DFT results

compound  symmetry  theory  result  experiment
ZnSrOSe  P6₃mc  r2SCANh  magnetization M 0.00 μB/atom  -
TiRhNa₂O₆  R3  DFT-r2SCAN  volume 12.0 Å³ per atom  -
Co₂PO₄F  I4₁/amd  r2SCAN+U+rVV10  crystal density 4.26 g cm⁻³; ΔE vs. competing phases 14 meV/atom  -
BeB₂S₄  Pc  HSEsol  volume 13.8 Å³ per atom  -
Mn₆Lu₂O₉  Cmc2₁  r2SCAN+U  formation energy -2.50 eV atom⁻¹  -
Pb2O3  R-3  DFT-r2SCAN  crystal density 8.61 g cm⁻³; ΔE vs. competing phases 29 meV/atom; cohesive energy (E_coh) 3.91 eV atom⁻¹  Pb2O3 (monoclinic, P21/c): density = 10.05 g/cm³
Mn₂Cd₃O₅  R3̄m  r2SCAN+U  magnetization M 0.00 μB/atom  -
MoTl₂LiF₆  Fm3̄m  r2SCAN+U  volume 14.6 Å³ per atom  -
MnCa₄O₅  P2₁/m  r2SCAN+U  volume 13.2 Å³ per atom  -
Lu2NiTiO6  R3  r2SCAN+U  site magnetic moment (max.) 1.69 Bohr magnetons; μ_0M_s 0.00 T; energy change from FM to the most stable non-FM ordering -1 meV per magnetic atom  -
Fe₃Li₈N₆  P4̄m2  DFT-r2SCAN  crystal density 3.30 g cm⁻³; ΔE vs. competing phases 126 meV/atom; cohesive energy (E_coh) 3.67 eV atom⁻¹; density of states at the Fermi energy 0.12 per eV per atom  -
dipotassium dodecahydrododecaborate  Fm3̄  diffusion Monte Carlo on cohesion (with LDA's fixed nodes, against r2SCAN+rVV10)  DMC correction to E_coh -0.10 eV atom⁻¹  -